When monoclinic Mg3ZnMo4O16 (C2, No. 5) is calculated with HSE, the energy of formation is -2.2 eV per atom.
When TaS2 (R-3m) is calculated with rVV10, the lattice constant a is 3.405 Å and the lattice constant c is 36.20 Å. Measurements on it find a = 3.335, c = 35.85 Å (6R).
We ran TM on Hf3ZrTa2W2Si4 (Pm) (remark: doubtful: it includes the strain energy of another functional's geometry) and found that its energy of mixing from Hf2TaWSi2 and Zr2TaWSi2 in the Pmn21 structure is 0.400 meV/atom.
When a (110) slab of ThSb (approximately 11 Å thick, with Gd on the outermost Th sites) is calculated with HISS, the work function is 4.0 eV.
We ran GGA-PBEsol on F_{O} in hexagonal Hf3O (P6322, No. 182) (1 out of 6) and found that its substitution energy is 2.3 eV.
We ran HSE12s on neutral Zn_{Bi} in cubic CuZnBi (F-43m, No. 216) (supercell of 24 atoms) and found that its density of states within about 0.4 eV of the Fermi level is 0.292 states/eV per atom.
When the (001) surface of Ag2Cu3Al2 (C2/m) (13.8 Å film) is calculated with vdW-DF2 (remark: doubtful: it includes the strain energy of another functional's geometry), the surface energy is 0.6 J/m².
We ran HISS on tetragonal Ti5WZn2(100) (I4/mmm, No. 139) (film thickness 11.3 Å) and found that its work function is 4.4 eV.
We ran WC on Na_{Ir} in tetragonal IrO2 (P42/mnm, No. 136) (1 out of 8) and found that its density of states within about 0.4 eV of the Fermi level is 0.521 states/eV per atom.
When tetragonal MgPt2In (I4/mmm, No. 139) is calculated with HSE, the density of states within about 0.2 eV of the Fermi level is 0.193 states/eV per atom and the mean Fermi velocity is 12.60 10⁵ m/s.
When a 2D sheet of rhombohedral RhMn3Te8 (R-3m, No. 166) (thickness 1 layer) is calculated with GGA-PBEsol, the calculated band gap is 0.0 eV.
We ran PBEsol+U on Co_{V} in rhombohedral VIn2AlO6 (R3, No. 146) (1 out of 4) and found that its net spin moment of the cell is 7.935 μB and its largest spin moment on one atom is 2.706 μB.
We ran r2SCAN+D3(BJ) on monoclinic HfNb2Se6 (C2/m, No. 12) and found that its density of states within about 0.2 eV of the Fermi level is 0.526 states/eV per atom.
When monoclinic NiSiO3(001) (C2/c, No. 15) (film thickness 7.3 Å) is calculated with GGA-PBEsol, the net moment is 0.4 μB per atom.
We ran r²SCAN on hexagonal Sc3Ru3BP2 (P-62m, No. 189) and found that its lattice constant a is 6.565 Å, its lattice constant c is 3.402 Å, its density is 6.681 g/cm³, its mean distance to the nearest neighbour is 2.455 Å and its shortest distance between two atoms is 2.312 Å.
When rhombohedral La6Ir2CoAu (R3, No. 146) is calculated with DFT-LDA, the density of states within about 0.4 eV of the Fermi level is 0.812 states/eV per atom.